Calculated properties

Zr at the Pb position (ZrPb) in lead dioxide (PbO2) (space group Pnma) (1 in 8) was studied in r²SCAN, where its a equals 7.975 Å, its unit-cell edge length b equals 3.530 Å, its lattice parameter c equals 5.622 Å, its average distance from the dopant site to its 7 nearest neighbors equals 2.183 Å and its change in average atomic volume equals -1.061 %.
BiVO4 (space group Pnna) was studied in HSE06, where its a equals 5.838 Å, its unit-cell edge length b equals 11.01 Å and its lattice parameter c equals 4.948 Å.
Pd at the P position (PdP) in Ag3PSe4 (space group Pmn2_1) (1 in 4) was studied in r²SCAN, where its a equals 7.948 Å, its unit-cell edge length b equals 7.155 Å, its lattice parameter c equals 6.766 Å, its average distance from the dopant site to its 4 nearest neighbors equals 2.432 Å and its change in average atomic volume equals -1.371 %.
Within PBEsol, Rh at the Ir position (RhIr) (site 1 of 3) in Ga3NiIr4Y2 (space group C222) (1 in 12) is found to have an a of 5.636 Å, a unit-cell edge length b of 5.646 Å, a lattice parameter c of 10.72 Å, an average distance from the dopant site to its 4 nearest neighbors of 2.455 Å and a change in average atomic volume of -0.046 %.
Within PBEsol, ordered Cs1.5Rb0.5HgSn (space group Pm) is found to have an a of 7.057 Å, a unit-cell edge length b of 7.034 Å and a lattice parameter c of 7.346 Å.
Within HSE06, ordered CdSn0.5Si0.5P2 (space group I-4) is found to have an a of 5.809 Å, a lattice parameter c of 11.05 Å, a D_calc of 4.413 g/cm3, a mean nearest-neighbour distance of 2.370 Å and a shortest nearest-neighbor distance of 2.258 Å.
Al2InNi4Y (space group C2/m) was studied in PBEsol (remark: doubtful: the k-mesh, or the interpolation on it, may be too coarse), where its a equals 7.064 Å and its unit-cell edge length b equals 4.065 Å.
N at the O position (NO) (site 1 of 6) in NbTaO5 (space group C2) (1 in 30) was studied in HSE06, where its a equals 12.80 Å, its unit-cell edge length b equals 4.890 Å, its lattice parameter c equals 5.569 Å, its average distance from the dopant site to its 3 nearest neighbors equals 2.130 Å and its change in average atomic volume equals 0.738 %.
Ge at the Si position (GeSi) (site 3 of 3) in MoTi3Si4 (space group Cmc2_1) (12.5% Ge) was studied in r²SCAN, where its a equals 7.350 Å, its unit-cell edge length b equals 9.924 Å, its lattice parameter c equals 6.421 Å, its average distance from the dopant site to its 9 nearest neighbors equals 2.606 Å and its change in average atomic volume equals 1.089 %.
Zr substituting for Hf (site 1 of 2) in HfTiS3Se (space group P-1) (1 in 4) was studied in r2SCAN+D3(BJ), where its a equals 3.563 Å, its unit-cell edge length b equals 6.172 Å, its lattice parameter c equals 12.31 Å, its average distance from the dopant site to its 6 nearest neighbors equals 2.544 Å and its change in average atomic volume equals 0.230 %.
B2 GaRh (space group Pm-3m) was studied in r²SCAN, where its a equals 3.005 Å. In experiments on it, a = 3.01 Å (CsCl type).
Within PBEsol, Co3PdNi (space group Cmcm) is found to have an a of 2.535 Å, a unit-cell edge length b of 22.32 Å, a lattice parameter c of 4.029 Å, a D_calc of 9.959 g/cm3, a mean nearest-neighbour distance of 2.451 Å and a Ni–neighbour distance averaged over the 10 closest atoms of 2.496 Å.
Sr at the Ca position (SrCa) in cubic calcium metasilicate perovskite (7.14% Sr) was studied in HSE06, where its a equals 3.573 Å, its average distance from the dopant site to its 12 nearest neighbors equals 2.555 Å and its change in average atomic volume equals 0.506 %.
NbLa3O7 (space group C222_1) was studied in r²SCAN, where its a equals 7.771 Å, its unit-cell edge length b equals 11.05 Å and its lattice parameter c equals 7.825 Å.
Ta at the Nb position (TaNb) in AlMn3Nb2 (space group P6_3/mmc) (1 in 12) was studied in PBEsol, where its a equals 4.818 Å, its lattice parameter c equals 7.964 Å, its average distance from the dopant site to its 16 nearest neighbors equals 2.860 Å and its change in average atomic volume equals -0.042 %.
Pd3Se8 (space group R-3) was studied in r²SCAN, where its a equals 8.880 Å and its lattice parameter c equals 10.40 Å.
Sn substituting for Ga (site 2 of 5) in In2Ga5As2Sb5 (space group P1) (1 in 10) was studied in r²SCAN, where its a equals 4.402 Å, its unit-cell edge length b equals 9.698 Å, its lattice parameter c equals 10.64 Å, its average distance from the dopant site to its 4 nearest neighbors equals 2.751 Å and its change in average atomic volume equals 2.326 %.
Within r²SCAN, Bi substituting for Se in wurtzite MgSe (space group P63mc) (1 in 36) is found to have an a of 4.229 Å, a lattice parameter c of 6.860 Å, an average distance from the dopant site to its 4 nearest neighbors of 2.827 Å and a change in average atomic volume of 0.988 %.
Within r²SCAN, Sn2Pd4Mg (space group R-3m) is found to have an a of 4.461 Å and a lattice parameter c of 21.89 Å.
Within PBEsol, ScBaTe3 (space group C2/m) is found to have an a of 14.53 Å, a unit-cell edge length b of 6.002 Å, a lattice parameter c of 8.379 Å, a D_calc of 5.335 g/cm3, a mean nearest-neighbour distance of 2.910 Å and a conventional unit-cell parameter β of 105.7 degrees.
Within r²SCAN, Ag3Au2Mg4 (space group P-3m1) is found to have an a of 4.608 Å and a lattice parameter c of 8.679 Å.
Hf at the Ti position (HfTi) in Co6NbTi (space group Fm-3m) (1 in 4) was studied in r²SCAN, where its a equals 7.175 Å, its average distance from the dopant site to its 12 nearest neighbors equals 2.587 Å and its change in average atomic volume equals 1.252 %.
NiPt3 (space group P-6m2) was studied in r²SCAN, where its a equals 2.736 Å and its lattice parameter c equals 8.923 Å.
Within r²SCAN, Sn at the Al position (SnAl) (site 1 of 3) in ordered Ga0.625Al0.375As0.875Sb0.125 (space group Pm) (1 in 6) is found to have an a of 7.069 Å, a unit-cell edge length b of 4.106 Å, a lattice parameter c of 13.47 Å, an average distance from the dopant site to its 4 nearest neighbors of 2.637 Å and a change in average atomic volume of 2.312 %.
Bi at the Se position (BiSe) (site 4 of 4) in ordered In0.375Ga0.625Se0.5S0.5 (space group P3m1) (1 in 12) was studied in r2SCAN+D3(BJ), where its a equals 3.787 Å, its lattice parameter c equals 32.22 Å, its average distance from the dopant site to its 3 nearest neighbors equals 2.658 Å and its change in average atomic volume equals 0.997 %.
Gd at the W position (GdW) in W2Ba3O9 (space group R-3c) (1 in 4) was studied in PBEsol, where its a equals 10.46 Å, its lattice parameter c equals 13.26 Å, its average distance from the dopant site to its 3 nearest neighbors equals 2.208 Å and its change in average atomic volume equals 3.090 %.
Sb at the Te position (SbTe) (site 1 of 2) in ordered PbSe0.625Te0.375 (space group C2/m) (1 in 9) was studied in r²SCAN, where its a equals 7.680 Å, its unit-cell edge length b equals 4.456 Å, its lattice parameter c equals 29.31 Å, its average distance from the dopant site to its 6 nearest neighbors equals 3.130 Å and its change in average atomic volume equals -0.542 %.
Within HSE06, CdRb2FCl3 (space group Immm) is found to have an a of 4.473 Å, a unit-cell edge length b of 5.257 Å, a lattice parameter c of 16.78 Å, a D_calc of 3.441 g/cm3, a mean nearest-neighbour distance of 2.710 Å and a shortest nearest-neighbor distance of 2.237 Å.
TaW3Se8 (space group Pmm2) was studied in r2SCAN+D3(BJ), where its a equals 3.339 Å, its unit-cell edge length b equals 12.96 Å, its lattice parameter c equals 5.786 Å, its D_calc equals 9.048 g/cm3, its mean nearest-neighbour distance equals 2.539 Å and its W–neighbour distance averaged over the 6 closest atoms equals 2.538 Å.
Se at the vanadium position (Se_V) in wolframite-type indium vanadate (space group P2/c) (1 in 4) was studied in r²SCAN, where its a equals 4.721 Å, its unit-cell edge length b equals 5.629 Å, its lattice parameter c equals 4.990 Å, its average distance from the dopant site to its 6 nearest neighbors equals 1.875 Å and its change in average atomic volume equals 0.518 %.
Sc at the Hf position (ScHf) (site 3 of 3) in TiHf5C6 (space group P-3m1) (1 in 20) was studied in r²SCAN, where its a equals 3.252 Å, its lattice parameter c equals 15.87 Å, its average distance from the dopant site to its 6 nearest neighbors equals 2.330 Å and its change in average atomic volume equals -0.004 %.
Within r²SCAN, Ir2SrAs2 (space group I4/mmm) is found to have an a of 4.053 Å and a lattice parameter c of 12.27 Å.